Simulation summary

Compound & Symmetry & Case & Functional & Remark & Result & experiment \\
\hline
Gd$_3$GaO & Pm$\bar{3}$m & - & HSE06 & not the ground state; without LO-TO splitting & highest zone-center phonon frequency 344 cm⁻¹ & - \\
YRhPtPd & Pmmm & - & optB88-vdW & - & volume 17 Å³ per atom & - \\
HfWO5 & Amm2 & - & HISS & - & volume 14 Å³ per atom & - \\
VTi$_2$SiC$_4$ & P3m1 & uniaxially strained by -0.5% along [11$\bar{2}$0] & PBEsol & - & lowest optical phonon at the zone centre (negative if imaginary) 85.12 cm⁻¹ & - \\
Ca3Pt4Zn & I4/mmm & - & HSE12s & - & volume 19 Å³ per atom & - \\
Ba$_2$ScLiO$_4$ & P4/mmm & - & PBEsol & without LO-TO splitting & highest zone-center phonon frequency 805 cm⁻¹ & - \\
MgHg$_6$Se$_5$Te$_2$ & R3m & -2.4% equibiaxial strain in (0001) & r2SCAN & - & strain normal to the (0001) plane 2.168 % & - \\
CsNaSn$_2$Cl$_6$ & R3 & - & SG4 & doubtful: it includes the strain energy of another functional's geometry & formation energy -1.3 eV per atom & - \\
MgAl2O4 spinel & Fd-3m & +2.4% uniaxial strain along [111] & r2SCAN & - & static dielectric constant 8 & unstrained MgAl2O4 (spinel, Fd-3m): static permittivity = 8.18 \\
K$_2$CaI$_3$Br & Cm & - & GW (G₀W₀@r2SCAN) & - & calculated band gap 6.1 eV & - \\
Co$_4$HfNbSi$_4$ & Cmmm & - & HSE06 & - & density of states within about 0.4 eV of the Fermi level 0.302 states/eV per atom; shear modulus (Hill average) 133.7 GPa; Young's modulus (Hill average) 333.7 GPa; highest zone-centre vibration of the computed cell 542.8 cm⁻¹; energy of mixing from Co2HfSi2 and Co2NbSi2 in the I4/mmm structure 4.950 meV/atom; Poisson's ratio (Hill average) 0.248 & - \\
InZrTe & P4/nmm & - & MACE-MPA-0 (machine-learned potential) & doubtful: it relaxed to a cell whose proportions differ from the given one's by over 8% & formation energy -0.3 eV per atom & - \\